SevenNet-l3i5 (machine-learned potential) predicts that rhombohedral GaTiBr₆ (R3̄) has a bulk elastic modulus of 20 GPa.
In the lab, Fe (Im-3m) shows a bulk modulus of 169.8 GPa (293 K, soft iron). EAM (force field) gives A15 Fe a bulk elastic modulus of 135 GPa.
PET-OMat-S (machine-learned potential) predicts that InAg2Sn4 (C2/m) has a bulk elastic modulus of 46 GPa.
r2SCAN predicts that Ti5IrGa2 (I4/mmm) has a bulk elastic modulus of 151 GPa.
MACE-MPA-0 (machine-learned potential) predicts that orthorhombic NbZrSiGe (Pmmm) has a bulk elastic modulus of 139 GPa.
PET-OMat-S (machine-learned potential) gives trigonal CoYKCl₆ (P312) a bulk elastic modulus of 16 GPa.
PBEsol predicts that hexagonal Sn₂Ta₆As (P6̄2m) has a bulk elastic modulus of 185 GPa.
LDA predicts that tetragonal NiCaO (P4₂/mmc) (in the CaNiN lattice) has a bulk elastic modulus of 115 GPa.
HSE06 gives rhombohedral AlHgAg₂Sc₄ (R3̄m) (in the Sc₄Ag₂ZnAl lattice) a bulk elastic modulus of 96 GPa.
PBEsol gives orthorhombic ordered Hg₀.₅Zn₀.₅Se₀.₅Te₀.₅ (Pmm2) (in the CdZnSeTe lattice) a bulk elastic modulus of 55 GPa.
MACE-MPA-0 (machine-learned potential) predicts that rhombohedral AlZn₂Y₄ (R3̄m) has a bulk elastic modulus of 51 GPa.
LDA predicts that rhombohedral ScMg₂N (R3̄m) (in the Mg₂InN lattice) has a bulk elastic modulus of 76 GPa.